Simulation summary

Within DFT-r2SCAN, the (0001) surface of hexagonal rhenium (Re) (P6_3/mmc, hexagonal) (4.5-Å-thick slab) is found to have an E_vac − EF of 4.76 eV. When Re (hcp, P63/mmc) is measured, the work function is 5.5 eV ((0001) face, highest reported value).